Crystal, Symmetry, Case, Functional, Remark, Result
Sc-Mn-Ga compound Sc4Mn3Ga16, P4/mmm, -, GGA-PBE, -, enthalpy of formation -0.36 eV atom⁻¹
Na2CoS2O6, C2/m, -, PBE+U, -, magnetic moment 0.00 μ_B/atom
ReTe2, -, "sheet, on the lattice of WTe2", GGA-PBEsol, -, work function φ 2.80 eV
stannic selenide, -, ultrathin sheet, LDA (VWN), -, direction-averaged hole mass mh (harmonic mean) 0.339 m_0
Sr2PbTiO6, P4/mmm, -, MACE-MPA-0 (machine-learned potential), without LO-TO splitting, maximum zone-center phonon frequency (no LO-TO splitting) 721 cm^-1
MgCdGa2Al2O8, Imm2, uniaxial strain ∥ [100]: +1%, r²SCAN, -, me* 0.31 m_0
Ba3ZrTi2O9, P4/mmm, +1.5% shear strain between [110] and [001], r²SCAN, -, me* 0.71 m_0
CsMgF3, Pm-3m, on the lattice of RbMgF3, GW (G0W0@LDA), -, computed energy band gap 10.98 eV